Simulation summary

The (110) surface of LaBi2 (Cmce) (6.9 Å film) was studied in GGA-PBEsol, where its average nearest-neighbor distance ⟨dNN⟩ equals 3.217 Å, its film thickness t from the outermost nuclear positions equals 6.187 Å and its smallest interatomic separation equals 3.085 Å. The (100) surface of MgHg2 (I4/mmm) (9.5 Å film) was studied in GGA-PBEsol, where its average nearest-neighbor distance ⟨dNN⟩ equals 2.906 Å, its film thickness t from the outermost nuclear positions equals 7.749 Å and its smallest interatomic separation equals 2.888 Å.